We ran r2SCAN+rVV10 on a Si atom (bonded to H and 3 C) of intact adsorbed SiHMe3 on pristine p(2×2)-reconstructed Si(100) with buckled dimers (adsorbed at an areal density of 0.85/nm²) and found that its bond length Si-H is 1.58 Å, its bond length Si-C is 1.85 Å and its height above the adsorbate-free surface's top heavy atom is 2.4 Å.